Computed values

DFT-r2SCAN predicts that Lu8O8H7F [R3m] (at 5 GPa) has a CBM effective mass of 0.85 mₑ. r²SCAN+rVV10 predicts that Pb$_{4}$Sb$_{6}$S$_{13}$ [P1] (at a pressure of 1.5 GPa) has a CBM effective mass of 0.32 mₑ. DFT-PBEsol gives SnSi3Te8 [C2] a CBM effective mass of 0.31 mₑ. DFT-r2SCAN predicts that PbS [R3m] has a CBM effective mass of 0.91 mₑ. Experimentally, PbS (Fm-3m) has an electron mass of 0.1 m_e. DFT (LDA) gives C6H6Ga2F2O4 [P-1] a CBM effective mass of 1.18 mₑ. r²SCAN+D3(BJ) gives C$_{3}$H$_{5}$AuClN [P2$_{1}$/m] a CBM effective mass of 2.34 mₑ. rev-vdW-DF2 gives beta-plumbous oxide [Pbcm] a CBM effective mass of 0.33 mₑ. TM gives PbIn$_{2}$SnO$_{6}$ [R$\bar{3}$] (at a pressure of 1.5 GPa) a CBM effective mass of 0.29 mₑ. vdW-DF2 predicts that PSeCl [P2$_{1}$/m] has a CBM effective mass of 0.51 mₑ. rev-vdW-DF2 predicts that α-N [Pa-3] (-1.2% uniaxial strain along [110]) has a CBM effective mass of 1.76 mₑ. DFT-r2SCAN gives Cd$_{7}$BeS$_{6}$Se$_{2}$ [P3m1] (biaxially strained by +1% in the (11$\bar{2}$0) plane) a CBM effective mass of 0.16 mₑ. PBEsol+D3 predicts that sulfur(VI) oxide [P$\bar{4}$2$_{1}$c] has a CBM effective mass of 1.25 mₑ. DFT-r2SCAN predicts that MgAl2O4 [R3m] (-3.6% uniaxial strain along [11-20], other dimensions held) has a CBM effective mass of 0.45 mₑ. DFT-r2SCAN gives ordered ZrSi$_{0.5}$Ge$_{0.5}$O$_{4}$ [I$\bar{4}$m2] (remark: doubtful: two programs disagree under PBEsol) a CBM effective mass of 1.78 mₑ. EV93 predicts that carbon diselenide [Pbcn] (at a pressure of 6 GPa) (remark: doubtful) has a CBM effective mass of 0.62 mₑ. r²SCAN+D3(BJ)-ATM predicts that Ca$_{2}$Ti$_{2}$SnO$_{8}$ [C2/m] (remark: doubtful) has a CBM effective mass of 2.21 mₑ. r²SCAN+D3(BJ) predicts that C$_{7}$H$_{8}$Cl$_{2}$O$_{4}$ [C2] (remark: doubtful) has a CBM effective mass of 4.95 mₑ. DFT-r2SCAN gives Cs3RbLi2BiAs [P3m1, no. 156] a CBM effective mass of 0.15 mₑ. MS1 predicts that lutetium sesquisulfide [R$\bar{3}$m] (+2% (0001) biaxial strain, out-of-plane dimension fixed) has a CBM effective mass of 0.66 mₑ. DFT-PBEsol predicts that In6WO12 [R-3] (+2.4% biaxial strain in the (10-10) plane, other dimensions held) has a CBM effective mass of 0.22 mₑ. DFT-r2SCAN gives NaLaZr$_{2}$O$_{6}$ [R3] a CBM effective mass of 2.06 mₑ. DFT-PBEsol gives Ca$_{2}$MnSbO$_{6}$ [C2/m] (under +1.2% shear between [001] and [010]) (remark: not the ground state; doubtful: the gap is so narrow that the bands may be inverted) a CBM effective mass of 0.79 mₑ. TASK gives Ba3SSe2 [Immm] (+1.5% shear strain between [001] and [100]) (remark: doubtful) a CBM effective mass of 0.43 mₑ. TASK gives Li$_{2}$Ba$_{2}$SbBi [P$\bar{6}$m2] a CBM effective mass of 0.38 mₑ.